First-principles data

Fr4NaAg3S4 in C2/m / HSEsol / calculated smallest direct gap 2.703 eV
PbC2O4 (lead oxalate) in C2/c, using the SnC2O4 cell parameters / B1WC / calculated smallest direct gap 4.314 eV
CdCuNaS2 in P3m1, at 6 gigapascals / HSE06 / calculated smallest direct gap 1.532 eV
C5H9NO6S in P-1, +1.5% uniaxial strain along [001] / HSE06+D3 / calculated smallest direct gap 4.687 eV / energy relative to the unstrained cell -0.052 meV/atom / uniaxial stress, positive in tension 0.387 GPa
Tl2LaAcTe3Se in C2/m, -0.5% (001) biaxial strain / PBEsol / calculated smallest direct gap 1.207 eV
Cd5BeTe6 in P3m1, using the BeZn5Te6 cell parameters / Hartree-Fock / calculated smallest direct gap 7.938 eV
B2S2O9 in C2, +1% (001) biaxial strain / r²SCANh / calculated smallest direct gap 9.101 eV
HgCd4S4Te in Cm / HSE06 / calculated smallest direct gap 1.022 eV
InAlGa4Y2N8 in Amm2 / r²SCAN50 / calculated smallest direct gap 5.380 eV / median energy of the optical transitions 10.43 eV
MgCa4Se5 in R-3m / mBJ / calculated smallest direct gap 3.614 eV
CsRbAg6Te4 in C2/m, -1.6% uniaxial strain along [001] / LDA / calculated smallest direct gap 2.062 eV
HfMn2TeO8 in Cmmm, magnetic moments reversed on every other (001) plane / PBEsol / calculated smallest direct gap 0.438 eV